Simulation summary

Calculations on Mg2CdO3 [P4_2/mmc] with r²SCAN yield a volume of 16.4 Å³/atom.
With PET-OMat-S (machine-learned potential), we obtain for Ti2Ag2Cu2InAl [P-4m2] a volume of 16.1 Å³/atom.